r²SCAN on HSE06 geometries gives the F–B complex (F_O–B_Si) in low quartz (SiO₂) (charge -1, spin 1/2, about C1 symmetry, nucleus: O with 2 Si at 1.61 Å, 3.62 Å from the atom with the most spin) (remark: this charge is never the stable one) a nuclear quadrupole coupling constant of ¹⁷O of -5.20 MHz and a N↑ − N↓ in the atom's Voronoi cell of 0.012 electrons. r²SCAN on HSE06 geometries gives Ni at an interstitial site (Niᵢ) in baddeleyite-type HfO₂ (charge +1, spin 1/2, about Ci symmetry, nucleus: O with 1 Ni at 1.99 Å and 3 Hf at 2.11 to 2.16 Å, 1.99 Å from the atom with the most spin, mean of 2 alike) a nuclear quadrupole coupling constant of ¹⁷O of 2.09 MHz and a N↑ − N↓ in the atom's Voronoi cell of 0.044 electrons.